ZnMo3Se4 [P1] / r2SCANh / high-frequency dielectric constant 12.34 / min ω_opt(Γ) 61 cm-1 / highest optical phonon frequency for q → 0 including the nonanalytic term 324 cm-1
Cu2SiO3 [Pmmn] / r2SCAN+U / high-frequency dielectric constant 5.43